Calculated properties

* CaOF in C2/m, +1.2% biaxial strain in the (001) plane: HSE06+BSE binding energy of the lowest direct exciton 3.505 eV, refractive index at 589 nm with excitons 1.681
* Mg₂HfZrN₄ in P2/m: RPA@r2SCAN (remark: doubtful: it includes the strain energy of another functional's geometry) formation energy -1.56 eV/atom
* ScGa₃N₄ in P4̄3m: r2SCAN+SOC calculated band gap 2.80 eV
* YSb₂O₄Cl in P4/mmm: PBEsol electron effective mass 0.26 m_e
* AuGaSTe in Cc: PET-MAD-S 1.6 (machine-learned potential) (remark: without LO-TO splitting) highest zone-center phonon 369 cm-1
* MoRh₆Sn in P4/mmm, -1% biaxial strain in the (001) plane: r2SCAN strain normal to the (001) plane 1.000 %
* InGaNSb in P3m1, at 6 GPa: PBEsol density of states within about 0.2 eV of the Fermi level 0.287 states/eV per atom
* CsRbCa₂Sb₂ in P4mm, on the lattice of CsRbCa2Bi2: HSE06 electron effective mass 0.22 m_e